{"formula": "(110) rocksalt CsI surface", "case": "t_film = 13.5 Å", "xc": "HSE06@PBE", "conduction band minimum below the vacuum level [eV]": 1.39, "observed": "CsI (Pm-3m): electron affinity 0.1 eV"}